Calculated properties

Calculations on Zn3Se2Te (space group Cc, No. 9) with r2SCAN yield a lattice constant a of 7.121 Å, a lattice parameter b of 12.34 Å, a c-axis lattice parameter of 7.119 Å and an angle between the a and c axes of the conventional cell of 109.4 degrees.